Computed values

When a (100) film of NiHfAs2 (about 10 Å thick (on the ordered crystal's own axes), with Sb for the outermost As) is calculated with GGA-PBEsol, the vacuum work function is 4.28 eV.